Simulation summary

A neutral N vacancy (site 3 of 6) in GaAlN2 (space group Cm) (24-atom cell) was studied in LDA, where its calculated widest band gap in the vicinity of the Fermi level equals 2.202 eV and its calculated occupied-unoccupied gap equals 0.000 eV.